r2SCAN run on NbMoBC [Cmcm] finished: shear modulus = 206 GPa, Young's modulus = 506 GPa
r2SCAN+rVV10 run on Sr16Ge3As2Te7 [P1, no. 1] finished: shear modulus = 22 GPa, Young's modulus = 55 GPa
r2SCAN run on Sr10As2Se7 [Pnnm] finished: shear modulus = 24 GPa, Young's modulus = 61 GPa
r2SCAN run on AlRhF6 [R32, no. 155] finished: shear modulus = 53 GPa, Young's modulus = 122 GPa
r2SCAN run on Y4Ir2CuAg [P4/mmm, no. 123] finished: shear modulus = 37 GPa, Young's modulus = 100 GPa
r2SCAN run on Th3Pt5 [P-62m] finished: shear modulus = 41 GPa, Young's modulus = 112 GPa
r2SCAN run on Si4B4O7N4H2 [Pm] finished: shear modulus = 27 GPa, Young's modulus = 66 GPa
r2SCAN+rVV10 run on Cs3Ga7Ge6As4 [F-43m, no. 216] finished: shear modulus = 47 GPa, Young's modulus = 110 GPa
r2SCAN run on LaBiO3 [R3c, no. 161] finished: shear modulus = 18 GPa, Young's modulus = 48 GPa
PBEsol run on SrHf20S12 [P2/m] finished: shear modulus = 69 GPa, Young's modulus = 173 GPa
r2SCAN+rVV10 run on AlNbCl8 [Immm, no. 71] finished: shear modulus = 4 GPa, Young's modulus = 11 GPa
r2SCAN+U run on NbV9O10 [I41/a] finished: shear modulus = 84 GPa, Young's modulus = 219 GPa
r2SCAN+rVV10 run on NaSr4B3N6 [Im-3m] finished: shear modulus = 45 GPa, Young's modulus = 115 GPa
r2SCAN run on Ti2CoPd5 [Pmmm, no. 47] finished: shear modulus = 90 GPa, Young's modulus = 232 GPa
r2SCAN run on Li3V4B10F2 [R-3m] finished: shear modulus = 120 GPa, Young's modulus = 292 GPa
r2SCAN+U run on MnAl4Cr3O12 [P-1] finished: shear modulus = 122 GPa, Young's modulus = 312 GPa
PBEsol run on ScHSe [P-6m2, no. 187] finished: shear modulus = 82 GPa, Young's modulus = 194 GPa
r2SCAN+rVV10 run on AlSb2 [Cmc21, no. 36] finished: shear modulus = 15 GPa, Young's modulus = 39 GPa
r2SCAN run on KZr3O2N2 [P63/mmc, no. 194] finished: shear modulus = 98 GPa, Young's modulus = 246 GPa
r2SCAN run on Mg3Pt5B [P-62m, no. 189] finished: shear modulus = 52 GPa, Young's modulus = 140 GPa
r2SCAN run on Hf3N2Te [P63/mmc, no. 194] finished: shear modulus = 103 GPa, Young's modulus = 261 GPa
LDA run on ScTe2 [P-3m1, no. 164] finished: shear modulus = 8 GPa, Young's modulus = 23 GPa
r2SCAN run on Ti3Sn2O8 [Pbam, no. 55] finished: shear modulus = 17 GPa, Young's modulus = 44 GPa
r2SCAN+rVV10 run on RbNa6Zn8InF24 [R3, no. 146] finished: shear modulus = 34 GPa, Young's modulus = 90 GPa